Calculated properties

* Cu2Sb-type manganese aluminum germanide (P4/nmm, No. 129), Si on the Mn site, 1 in 8: r2SCAN+rVV10 density of states within about 0.4 eV of the Fermi energy 0.305 states/eV per atom, spin polarization near EF 23.63 %, net spin magnetization integrated over the cell 17.94 μ_B, maximum local spin moment 3.047 μ_B
* InNi8Sc3 (R3m, No. 160), Ga on the In site, 1 in 4: HSE06 density of states within about 0.4 eV of the Fermi energy 0.553 states/eV per atom
* Pt2CuAl (P4/mmm), Fe substituting for Al, 1 in 8: PBEsol density of states within about 0.4 eV of the Fermi energy 0.313 states/eV per atom, spin polarization near EF -26.21 %, net spin magnetization integrated over the cell 4.243 μ_B, maximum local spin moment 3.291 μ_B
* ordered Hf0.5Ti0.5NbCoSi2 (Cm, No. 8): r2SCAN+rVV10 density of states within about 0.4 eV of the Fermi energy 0.557 states/eV per atom, enthalpy of mixing ΔH_mix from the C2/m end members HfNbCoSi2 and TiNbCoSi2 3.928 meV/atom
* Sn2Ti5 (C2/m, No. 12), neutral Ti monovacancy (site 3 of 3), 28-atom cell: PBEsol density of states within about 0.4 eV of the Fermi energy 1.183 states/eV per atom
* LaCu3Ga4 (P4/mmm), neutral H interstitial, 32-atom cell: HSEsol density of states within about 0.4 eV of the Fermi energy 0.355 states/eV per atom
* Cr23C6 (Fm-3m), Cl substituting for C, 1 in 6: TM density of states within about 0.4 eV of the Fermi energy 0.910 states/eV per atom
* IrLa2Ge3 (P6/mmm, No. 191), Ba on the La site (next to 12 Ge), 1 in 8: r2SCAN+SOC density of states within about 0.4 eV of the Fermi energy 0.430 states/eV per atom
* ordered Hf1.5Zr0.5N (P-3m1, No. 164), W on the Zr site, 1 in 6: PBEsol density of states within about 0.4 eV of the Fermi energy 0.646 states/eV per atom
* AlRu2Nb (Fm-3m, No. 225): mBEEF density of states within about 0.4 eV of the Fermi energy 0.064 states/eV per atom
* Nb3S4 (P-3m1): HSE06+D3(BJ) density of states within about 0.4 eV of the Fermi energy 0.226 states/eV per atom
* WTa2TiN4 (P3m1, No. 156), Sb on the Ta site (site 2 of 2), 25% Sb: r2SCAN+D3(BJ)-ATM+SOC density of states within about 0.4 eV of the Fermi energy 0.280 states/eV per atom